DFT results

an optimally tuned hybrid with spin-orbit coupling run on Mg3ZnSc8Se16 (P-4m2) finished: calculated band gap = 2.09 eV